DFT results

CaPd₂Pt (#166) | r2SCAN | mean Bader basin volume (Ca): 13.3 Å³ | mean Bader basin volume (Pd): 19.2 Å³ | mean Bader basin volume (Pt): 21.5 Å³
C₃₀H₃₆Cl₄Mn₂N₆ (#2) | r2SCAN+rVV10 | nearest neighbours (H–C): 1.08 Å | nearest neighbours (N–C): 1.34 Å | nearest neighbours (N–Mn): 2.18 Å | nearest neighbours (Mn–Cl): 2.34 Å
HfTiAs (#129) | r2SCAN | states at the Fermi level per eV per atom of its element (Hf 5d): 0.50 | states at the Fermi level per eV per atom of its element (Ti 3d): 0.85 | states at the Fermi level per eV per atom of its element (As 4s): 0.006 | states at the Fermi level per eV per atom of its element (As 4p): 0.039
Ca2Pt2Cd (Immm) | r2SCAN | states at the Fermi level: 0.41 per eV per atom
Y3CuAl3Si2 (P-62m) | r2SCAN | formation energy: -0.68 eV/atom
SrPt₂InGe (#11) | r2SCAN | field gradient Vzz (Sr): 2.79 ×10²¹ V/m² | field gradient's asymmetry (Sr): 0.42 | quadrupole coupling size (Sr): 20.6 MHz | highest NQR line (Sr): 3.38 MHz | field gradient Vzz (In): -3.53 ×10²¹ V/m² | field gradient's asymmetry (In): 0.46
Ce₂MgSi₂ (#127) | r2SCAN | mean Bader charge (Ce): 1.23 e | mean Bader charge (Mg): 0.90 e | mean Bader charge (Si): -1.69 e
MgAg₈Ga₂ (#12) | r2SCAN | field gradient Vzz (Mg): 0.23 ×10²¹ V/m² | field gradient's asymmetry (Mg): 0.27 | quadrupole coupling size (Mg): 1.09 MHz | highest NQR line (Mg): 0.321 MHz | field gradient Vzz (Ga): -2.28 ×10²¹ V/m² | field gradient's asymmetry (Ga): 0.33